DFT results

Within r²SCAN, a (100)-oriented surface of orthorhombic bismuth(III) selenide (Bi$_2$Se$_3$) (space group No. 62) (thickness t = 17.5 Å) (remark: doubtful: it includes the strain energy of another functional's geometry) is found to have a surface energy of 0.07 J/m2.
Within PBE+D3(BJ), I$_{Se}$ (site 3 of 6) in trigonal Hf1 S2 Se6 Sn3 (space group No. 156) (1/18 substitution) (remark: doubtful) is found to have a net spin moment of the cell of 0.458 μB and a largest spin moment on one atom of 0.078 μB.
A 2D sheet of trigonal S1 Se1 Sn1 (space group No. 156) (3 layers thick) was studied in PBE+D3(BJ), where its cleavage energy equals 0.37 J/m2.
Within PET-MAD-S 1.6 (machine-learned potential), a neutral Pd vacancy in PdTeSe (space group P3m1) (27-atom cell, from the pure elements) is found to have a defect formation energy of 1.54 eV.
Within GGA-PBEsol, rhombohedral B1 Ga1 N2 (space group No. 160) is found to have a lattice constant a of 2.881 Å, a lattice constant c of 14.29 Å, a density of 5.265 g/cm³, a mean distance to the nearest neighbour of 1.649 Å and a mean distance from Ga to its 4 nearest neighbours of 1.873 Å.
tetragonal Cu1 In1 Y2 (space group No. 123) was studied in GGA-PBEsol, where its calculated band gap equals 0.00 eV.
Neutral Cu$_{Ga}$ in tetragonal ordered CuGa$_{0.5}$Al$_{0.5}$S$_2$ (space group No. 82) (vs. pure elements, 32 atoms/cell) was studied in GGA-PBE, where its defect formation energy equals 1.46 eV.
A 2D sheet of rhombohedral Bi2 I2 Mn1 P2 (space group No. 166) (1-layer) was studied in LDA, where its net moment equals 0.69 μB/atom.
Within PET-MAD-S 1.6 (machine-learned potential), the (11$\bar{2}$0) rhombohedral Cd1 Se1 Sn1 Te1 surface (space group No. 160) (thickness t = 8.7 Å) is found to have a surface energy of 0.20 J/m2.
the (11$\bar{2}$0) rhombohedral Au1 In1 Se1 Te1 surface (space group No. 160) (thickness t = 9.1 Å) was studied in PBEsol+D3(BJ) (remark: doubtful: it includes the strain energy of another functional's geometry), where its surface energy equals 0.39 J/m2.
hexagonal Au1 Cu1 Sn2 (space group No. 187) was studied in GGA-PBE, where its density of states within about 0.2 eV of the Fermi level equals 0.348 states/eV per atom, its shear modulus (Hill average) equals 26.75 GPa, its Young's modulus (Hill average) equals 71.75 GPa, its elastic constant C11 equals 100.2 GPa, its elastic constant C12 equals 69.82 GPa and its elastic constant C13 equals 50.77 GPa.
Within LDA, cubic Ba1 Li1 O6 Re1 Sr1 (space group No. 216) is found to have a volume of 12.1 Å³/atom.
orthorhombic ordered Cd$_{0.5}$Zn$_{0.5}$O (space group No. 65) was studied in PBEsol+U, where its volume equals 14.6 Å³/atom.
Within r²SCAN, triclinic Cd2 Mg1 O6 Zn3 (space group No. 1) is found to have a density of 5.646 g/cm³, a mean distance to the nearest neighbour of 2.003 Å, a lattice constant a of 5.813 Å, a lattice constant b of 5.817 Å, a lattice constant c of 6.376 Å and a mean distance from Zn to its 4 nearest neighbours of 1.996 Å.
Within GGA-PBE, neutral Va$_{Pt}$ (4-fold site) in orthorhombic Pt3 Sc2 Si2 (space group No. 55) (28-site supercell) is found to have a density of states within about 0.4 eV of the Fermi level of 0.339 states/eV per atom.
Within MACE-MPA-0 (machine-learned potential), In2SnPb (space group I-42d) is found to have a volume of 29.5 Å³/atom.